First-principles data

GaCrF6 (R-3, rhombohedral), cell parameters taken from CrAlF6 by LDA+U => largest spin moment on one atom 2.774 μB
U2N2Te (I4/mmm, tetragonal), sheared by +3.6% between the [100] and [001] axes by PBEsol => net magnetic moment 0.80 μB per atom
Zr4AsSe5 (C2/m, monoclinic), +2.4% (001) biaxial strain by PBEsol => density of states within about 0.2 eV of the Fermi level 0.423 states/eV per atom, energy relative to the unstrained cell 11.65 meV/atom, mean in-plane stress, positive in tension 3.284 GPa
CuV2 (Fmmm, orthorhombic) by MACE-MPA-0 (machine-learned potential) (remark: without LO-TO splitting) => highest zone-center phonon frequency 217 cm⁻¹
SnGe2O6 (P-31m, trigonal) by RS-DDH => calculated band gap 3.87 eV
C2ZnN2Se2 (P21/c) by HSE06+D3(BJ) => hole mass (harmonic mean over directions) 1.601 m_e
NbScBa2O6 (Amm2, orthorhombic), -3% (010) biaxial strain by PBEsol => energy relative to the unstrained cell 25.49 meV/atom, mean in-plane stress, positive in tension -10.04 GPa
Sr3Fe2PbO9 (P-3m1) by r²SCAN => formation energy -2.12 eV per atom
AgPt2 (I4/mmm, tetragonal) by SevenNet-0 (machine-learned potential) => volume 16.4 Å³ per atom
AuFe4Mo (F-43m, cubic), +1% (001) biaxial strain by PBEsol (remark: doubtful) => density of states within about 0.2 eV of the Fermi level 0.834 states/eV per atom, spin polarisation near the Fermi level -11.55 %, largest spin moment on one atom 1.772 μB, energy relative to the unstrained cell 2.498 meV/atom, mean in-plane stress, positive in tension 3.465 GPa
Ag6AsPS6 (R3, rhombohedral) by vdW-DF2 => mean electron effective mass 0.53 electron masses
NiTa3W2 (Cm, monoclinic) by r²SCAN => density 16.50 g/cm³, mean distance to the nearest neighbour 2.658 Å, lattice constant a 9.438 Å, lattice constant b 2.751 Å, lattice constant c 8.346 Å, β of the conventional cell 115.8 °
NbTaK2O6 (Cm, monoclinic), under uniaxial strain of +2% in the [001] direction by PET-OMAD-S (machine-learned potential) => volume 12.8 Å³ per atom
Li4Sc3Si4 (Immm, orthorhombic) by PET-OMat-S (machine-learned potential) => volume 16.1 Å³ per atom
HfTiCN (R3m, rhombohedral) by PBEsol => density of states within about 0.2 eV of the Fermi level 0.298 states/eV per atom, mean Fermi velocity 6.661 10⁵ m/s
Na2H4InO4Br (P4/nmm, tetragonal) by HSE06 => density 3.074 g/cm³, mean distance to the nearest neighbour 1.427 Å, lattice constant a 7.921 Å, lattice constant c 5.317 Å, mean distance from the Br site to its 4 nearest neighbours 2.454 Å
Ca3FeRuO8 (R3m) by r²SCAN => net magnetic moment 0.45 μB per atom
Al2InBSb4 (P-4m2, tetragonal) by HSE06 => calculated smallest direct gap 0.447 eV
In2B2PSb3 (P-4m2, tetragonal) by N12 => volume 23.1 Å³ per atom
LiBGeS4 (I-4) by PET-MAD-S 1.6 (machine-learned potential) => shear modulus (Hill average) 26.54 GPa, Young's modulus (Hill average) 66.44 GPa, elastic constant C11 76.45 GPa, elastic constant C12 17.03 GPa, elastic constant C13 37.32 GPa, elastic constant C33 66.72 GPa
Bi3SbSe2Te4 (Pm, monoclinic), +2% (010) biaxial strain by r²SCAN50 => calculated smallest direct gap 2.367 eV
PbAuSb (F-43m, cubic), cell parameters taken from AuSnSb by HSE06 => calculated band gap 0.00 eV
Sr2ZrTiO6 (Fm-3m) by r²SCAN+rVV10 => mean electron effective mass 0.62 electron masses
SnCdPb3Te5 (R3m, rhombohedral), +1.6% (0001) biaxial strain by r²SCAN => lattice constant a 4.607 Å, lattice constant c 54.58 Å, density 7.404 g/cm³, mean distance to the nearest neighbour 3.199 Å, shortest distance from Cd to its first shell of neighbours 3.111 Å, longest distance from Cd to its first shell of neighbours 3.113 Å
AgAuBr5 (C2/m, monoclinic), -0.8% (100) biaxial strain by r²SCAN+D3(BJ) => calculated band gap 0.00 eV
InFe3 (P63/mmc, hexagonal), up-up-down spin configuration by rev-vdW-DF2 => net magnetic moment 0.32 μB per atom
Pb9Sb8S21 (C2/c) by PBEsol (remark: without LO-TO splitting) => highest zone-center phonon frequency 330 cm⁻¹
Pt2CoSc3 (P4/mmm, tetragonal) by MACE-MPA-0 (machine-learned potential) => elastic constant C44 56.86 GPa, Poisson's ratio (Hill average) 0.340, longitudinal speed of sound in a polycrystal 4.528 km/s, transverse speed of sound in a polycrystal 2.231 km/s, elastic Debye temperature 290.2 K
CdMgO2 (P4/mmm, tetragonal) by r²SCAN => volume 11.6 Å³ per atom
MnCdBaO4 (Fmm2, orthorhombic) by r²SCAN => volume 13.0 Å³ per atom
CoNi2Zn (P4/mmm) by HSE06 (remark: doubtful: it includes the strain energy of another functional's geometry) => formation energy -0.12 eV per atom
Mo3Ta4 (I4/mmm, tetragonal) by PBEsol => density of states within about 0.2 eV of the Fermi level 0.802 states/eV per atom, shear modulus (Hill average) 74.29 GPa, Young's modulus (Hill average) 202.1 GPa, elastic constant C11 381.5 GPa, elastic constant C12 171.2 GPa, elastic constant C13 169.6 GPa